Calculated properties

## NiCuSrP2 (100) surface [#119], 10.0 Å film
r2SCAN meta-GGA results
average nearest-neighbour interatomic distance: 2.423 angstrom
separation of the film's two opposite outermost atomic planes: 8.361 angstrom
minimum distance between any two atoms: 2.203 angstrom

## Ca4YSe5 [I4/mmm], (001) surface, 14.6 Å film
r2SCAN meta-GGA results
average nearest-neighbour interatomic distance: 2.920 angstrom
separation of the film's two opposite outermost atomic planes: 11.89 angstrom
minimum distance between any two atoms: 2.892 angstrom

## PbClBr (110) surface [#62], 7.8 Å film
r2SCAN meta-GGA results
average nearest-neighbour interatomic distance: 2.829 angstrom
separation of the film's two opposite outermost atomic planes: 7.630 angstrom
minimum distance between any two atoms: 2.638 angstrom

## IrBiO4, (001) film, about 7 Å thick (on the ordered crystal's own axes), with Sb for the outermost Bi
DFT (PBEsol) results
average nearest-neighbour interatomic distance: 1.960 angstrom
thickness between the outermost atoms: 6.318 angstrom
substituent–host nearest-neighbor distance in the film: 2.078 angstrom

## Hf2TaAu [P4/mmm], (110) surface, 9.5 Å film
r2SCAN meta-GGA results
average nearest-neighbour interatomic distance: 2.813 angstrom
separation of the film's two opposite outermost atomic planes: 7.125 angstrom
minimum distance between any two atoms: 2.761 angstrom

## Hf4C3 [R-3m], (10-11) surface, 11.3 Å film
r2SCAN meta-GGA results
average nearest-neighbour interatomic distance: 2.198 angstrom
separation of the film's two opposite outermost atomic planes: 10.49 angstrom
minimum distance between any two atoms: 2.026 angstrom

## GaTi2 (001) surface [#63], 11.3 Å film
r2SCAN meta-GGA results
average nearest-neighbour interatomic distance: 2.721 angstrom
separation of the film's two opposite outermost atomic planes: 9.334 angstrom
minimum distance between any two atoms: 2.680 angstrom

## Zn4Mg5 (100) surface [#139], 8.7 Å film
r2SCAN meta-GGA results
average nearest-neighbour interatomic distance: 2.719 angstrom
separation of the film's two opposite outermost atomic planes: 7.777 angstrom
minimum distance between any two atoms: 2.577 angstrom

## Al2AuPtCa (100) surface [#129], 4.3 Å film
r2SCAN meta-GGA results
average nearest-neighbour interatomic distance: 2.558 angstrom
separation of the film's two opposite outermost atomic planes: 3.061 angstrom
minimum distance between any two atoms: 2.425 angstrom

## ordered CaCu2Si0.5Ge0.5 (10-10) surface [#164], 3.5 Å film
r2SCAN meta-GGA results
average nearest-neighbour interatomic distance: 2.493 angstrom
separation of the film's two opposite outermost atomic planes: 2.376 angstrom
minimum distance between any two atoms: 2.378 angstrom

## WMo [Fd-3m], (111) surface, 14.5 Å film
r2SCAN meta-GGA results
average nearest-neighbour interatomic distance: 2.629 angstrom
separation of the film's two opposite outermost atomic planes: 13.12 angstrom
minimum distance between any two atoms: 2.474 angstrom

## germanium(II) sulfide (GeS) [#156], ultrathin sheet, 2 layers
rVV10 results
average nearest-neighbour interatomic distance: 2.440 angstrom
thickness between the outermost atoms: 5.894 angstrom
avg. interlayer spacing: 4.543 angstrom

## Rh2IrTa3 (101) surface [#123], 5.5 Å film
r2SCAN meta-GGA results
average nearest-neighbour interatomic distance: 2.634 angstrom
separation of the film's two opposite outermost atomic planes: 4.498 angstrom
minimum distance between any two atoms: 2.621 angstrom

## AgPdZrMg (110) surface [#216], 18.6 Å film
r2SCAN meta-GGA results
average nearest-neighbour interatomic distance: 2.735 angstrom
separation of the film's two opposite outermost atomic planes: 17.54 angstrom
minimum distance between any two atoms: 2.560 angstrom

## Ga6SbAs5 [P31m], (10-10) surface, 12.1 Å film
r2SCAN meta-GGA results
average nearest-neighbour interatomic distance: 2.448 angstrom
separation of the film's two opposite outermost atomic planes: 10.63 angstrom
minimum distance between any two atoms: 2.389 angstrom

## Fr2PoCl4Br2 [I4/mmm], (100) surface, 7.7 Å film
HSE06 hybrid DFT results
average nearest-neighbour interatomic distance: 2.888 angstrom
separation of the film's two opposite outermost atomic planes: 7.428 angstrom
minimum distance between any two atoms: 2.562 angstrom